1. molybdenum rhenium telluride (MoReTe4) (P-6m2, No. 187): optB88-vdW (remark: doubtful: it includes the strain energy of another functional's geometry) formation energy 0.1 eV atom⁻¹